DFT results

* rhombohedral Nb₂O₁₁W₂ [R3̄m], freestanding sheet, N = 2 layers: rVV10 calculated direct band gap 2.345 eV
* hexagonal lead monosulfide(112̄0) [P6₃/mmc], t_film = 10.2 Å: HSE06 calculated direct band gap 0.217 eV; vs expt.: bulk PbS (rocksalt, Fm-3m): smallest direct gap = 0.41 eV (300 K, direct)
* FeAs4 [C2/m], (110) surface, 10.5 Å film: HSE06 calculated direct band gap 0.820 eV
* orthorhombic AuGaSe₂(100) [Pna2₁], t_film = 10.1 Å: LDA calculated direct band gap 0.684 eV
* CaMgS₂, (001) surface slab, ~8 Å thick, indexed on the ordered crystal's axes: PBEsol calculated direct band gap 3.160 eV
* tetragonal Cd₂Hg₂MgSe₅(100) [I4̄m2], t_film = 8.6 Å: rSCAN calculated direct band gap 1.261 eV
* rhombohedral barium fluosilicate [R3̄m]: HSEsol+SOC calculated direct band gap 9.903 eV
* orthorhombic sodium aurate(100) [Cmcm], t_film = 3.6 Å: HSE06 calculated direct band gap 3.968 eV
* rhombohedral Ba₂IP(112̄0) [R3̄m], t_film = 7.0 Å: HSE06 calculated direct band gap 1.301 eV
* AlB3As4 [R3m]: r2SCAN calculated direct band gap 1.124 eV
* orthorhombic Cu₂GeHgS₂Te₂(110) [Fmm2], t_film = 5.8 Å: HSE06 calculated direct band gap 1.312 eV
* ZnBi2F8 [C2/m], (010) surface, 7.3 Å film: r2SCAN+D3(BJ) calculated direct band gap 4.765 eV
* tetragonal FrLiPo(100) [P4/nmm], t_film = 7.7 Å: HSE06 calculated direct band gap 1.887 eV
* rhombohedral CaHgO₂(112̄0) [R3̄m], t_film = 7.1 Å: HSE12 calculated direct band gap 4.561 eV
* Sr2RuH6 [Fm-3m], (110) surface, 10.6 Å film: r2SCAN+SOC calculated direct band gap 2.217 eV
* trigonal S₆Sn₂Zr [P3̄1m], freestanding sheet, N = 2 layers: HISS+SOC calculated direct band gap 2.283 eV